oxygen vacancy in amorphous indium–gallium–zinc oxide (In:Ga:Zn atomic ratio 2:1:3) (27 potential electron traps sampled, Fermi level at the conduction band bottom) was studied in HSE06 (remark: a learned potential made the glass; not checked against measurements), where its site fraction with stable q = +2 equals 78 % and its site fraction with stable q = 0 equals 22 %.
Within r2SCAN, oxygen vacancy in amorphous indium–gallium–zinc oxide (In:Ga:Zn atomic ratio 3:2:1) (32 potential electron traps sampled, Fermi level at the conduction band bottom) (remark: a learned potential made the glass; not checked against measurements) is found to have a site fraction with stable q = +2 of 97 % and a site fraction with stable q = 0 of 3 %.
Within HSE06 (relaxed in HSE06), an O vacancy in amorphous In2O3 (15 sampled sites that can trap electrons, Fermi level at the conduction band minimum) (remark: a learned potential made the glass; not checked against measurements) is found to have a site fraction with stable q = +2 of 93 % and a site fraction with stable q = 0 of 7 %.
Within HISS, two H at a single O vacancy site in amorphous In Ga Zn oxide with In, Ga and Zn in the atomic ratio 2:1:2 (7 potential electron traps sampled, Fermi level at the conduction band bottom) (remark: a learned potential made the glass; not checked against measurements) is found to have a site fraction with stable q = +2 of 100 %.
V_O in a-In-Zn-O (In:Zn = 1:2) (23 potential electron traps sampled, Fermi level at the conduction band bottom) was studied in HSE06 (relaxed in HSE06) (remark: a learned potential made the glass; not checked against measurements), where its site fraction with stable q = +2 equals 78 % and its site fraction with stable q = 0 equals 22 %.
Within HSE06 (relaxed in HSE06), an O vacancy in amorphous In-Zn oxide (In:Zn = 2:1) (21 sampled sites that can trap electrons, Fermi level at the conduction band minimum) (remark: a learned potential made the glass; not checked against measurements) is found to have a site fraction with stable q = +2 of 95 % and a site fraction with stable q = 0 of 5 %.
an O vacancy holding two H in amorphous InGaZnO4 of low density (5.53 g/cm³) (8 sampled sites that can trap electrons, Fermi level at the conduction band minimum) was studied in r2SCAN (remark: a learned potential made the glass; not checked against measurements), where its site fraction with stable q = +2 equals 100 %.
Within HSE06, an O vacancy holding two H in amorphous In-Zn oxide (In:Zn = 1:5) (6 sampled sites that can trap electrons, Fermi level at the conduction band minimum) (remark: a learned potential made the glass; not checked against measurements) is found to have a site fraction with stable q = +2 of 100 %.
Within r2SCAN, an O vacancy holding two H in amorphous In-Ga-Zn oxide (In:Ga:Zn = 4:2:3) (6 sampled sites that can trap electrons, Fermi level at the conduction band minimum) (remark: a learned potential made the glass; not checked against measurements) is found to have a site fraction with stable q = +2 of 100 %.
Within DD-PBE0, an O vacancy in amorphous In-Ga-Zn oxide (In:Ga:Zn = 5:1:3) (22 sampled sites that can trap electrons, Fermi level at the conduction band minimum) (remark: a learned potential made the glass; not checked against measurements) is found to have a site fraction with stable q = +2 of 59 % and a site fraction with stable q = 0 of 41 %.
Within HSE06 (relaxed in HSE06), an O vacancy in amorphous In-Ga-Zn oxide (In:Ga:Zn = 4:1:1) (21 sampled sites that can trap electrons, Fermi level at the conduction band minimum) (remark: a learned potential made the glass; not checked against measurements) is found to have a site fraction with stable q = +2 of 95 % and a site fraction with stable q = 0 of 5 %.
Within r2SCAN, two H at a single O vacancy site in amorphous In Ga Zn oxide with In, Ga and Zn in the atomic ratio 1:3:6 (8 potential electron traps sampled, Fermi level at the conduction band bottom) (remark: a learned potential made the glass; not checked against measurements) is found to have a site fraction with stable q = +2 of 100 %.
a V_O+2H complex in a-InGaO (In:Ga = 2:1) (7 potential electron traps sampled, Fermi level at the conduction band bottom) was studied in HSE06 (relaxed in HSE06) (remark: a learned potential made the glass; not checked against measurements), where its site fraction with stable q = +2 equals 100 %.
Within DD-PBE0, a V_O+2H complex in a-InZnO (In:Zn = 1:1) (7 potential electron traps sampled, Fermi level at the conduction band bottom) (remark: a learned potential made the glass; not checked against measurements) is found to have a site fraction with stable q = +2 of 100 %.
Within HSE06, a V_O+2H complex in a-GaZnO (Ga:Zn = 1:5) (7 potential electron traps sampled, Fermi level at the conduction band bottom) (remark: a learned potential made the glass; not checked against measurements) is found to have a site fraction with stable q = +2 of 57 % and a site fraction with stable q = 0 of 43 %.
oxygen vacancy in amorphous indium–gallium–zinc oxide (In:Ga:Zn atomic ratio 3:1:2) (25 potential electron traps sampled, Fermi level at the conduction band bottom) was studied in r2SCAN (remark: a learned potential made the glass; not checked against measurements), where its site fraction with stable q = +2 equals 96 % and its site fraction with stable q = 0 equals 4 %.